Simulation summary

| compound | symmetry | system | functional | remark | result |
|---|---|---|---|---|---|
| CrFe2Rh3 | Cmmm | - | GGA-PBEsol | doubtful | density of states within about 0.4 eV of the Fermi level 1.108 states/eV per atom; spin polarisation near the Fermi level -12.33 %; shear modulus (Hill average) 121.1 GPa; Young's modulus (Hill average) 305.8 GPa; largest spin moment on one atom 2.666 μB; Poisson's ratio (Hill average) 0.263 |
| Ag8In3 | C2/m | (110) surface plane, 11.2 Å slab | BEEF-vdW | doubtful: it includes the strain energy of another functional's geometry | surface energy 0.8 J/m2 |
| In3Ga3As2Sb4 | P3m1 | neutral As on the In site (site 3 of 3), 36-atom supercell, referenced to the pure elements | r2SCAN+D3(BJ) | doubtful: it includes the strain energy of another functional's geometry | formation energy 1.9 eV |
| InGa3PAs3 | P1 | Be substituting for Ga (next to 3 As and 1 P), 1 in 12 | PET-OMat-S (machine-learned potential) | - | substitution energy 0.4 eV |
| MgIn2Se4 | Fd-3m | neutral Se-site vacancy, 28-atom supercell | CAM-B3LYP | - | calculated widest gap near the Fermi level 4.067 eV; calculated gap between filled and empty levels 4.067 eV |
| scheelite-type LuVO4 | - | La substituting for vanadium, doped with 12.5% lanthanum | r²SCAN | - | lattice constant a 5.063 Å; lattice constant c 11.01 Å; mean distance from the doped site to its 4 nearest neighbours 2.208 Å; change in volume per atom 3.945 % |
| Mg2PtS4 | Imma | - | MACE-MPA-0 (machine-learned potential) | - | bulk modulus 64 GPa |
| MgNbRuAl | F-43m | - | r²SCAN | - | calculated smallest direct gap 1.262 eV |
| CuAlTe2 | I-42d | Ge substituting for Al, 1 in every 8 substituted | r²SCAN | - | lattice constant a 6.060 Å; lattice constant c 12.04 Å; mean distance from the doped site to its 4 nearest neighbours 2.760 Å; change in volume per atom 0.872 % |
| HfNbN2 | Pbcm | (110) surface plane, 8.0 Å slab | HSE06 | - | work function 3.5 eV |
| InGaPSb | I212121 | neutral P-site vacancy, 32-atom supercell, referenced to the pure elements | GGA-PBEsol | - | formation energy 2.4 eV |
| MgSc2In | Pmmm | neutral In-site vacancy, 32-atom supercell | TM | - | density of states within about 0.4 eV of the Fermi level 0.986 states/eV per atom |
| PtNi2Cu3 | Cm | - | GGA-PBEsol | - | lattice constant a 10.82 Å; lattice constant b 2.604 Å; lattice constant c 5.128 Å; density 11.90 g/cm³; mean distance to the nearest neighbour 2.484 Å; β of the conventional cell 103.7 ° |
| Ru2B3 | P63/mmc | Au substituting for Ru, 1 in every 16 substituted | HSE06 | - | density of states within about 0.4 eV of the Fermi level 0.155 states/eV per atom |
| Au5AgZn4 | P4/mmm | - | PET-MAD-S 1.6 (machine-learned potential) | without LO-TO splitting | highest zone-center phonon 164 cm-1 |
| 1T-HfTe2 | P-3m1 | Ag substituting for Hf, 1 in every 9 substituted | HSE06+D3(BJ) | - | density of states within about 0.4 eV of the Fermi level 0.231 states/eV per atom |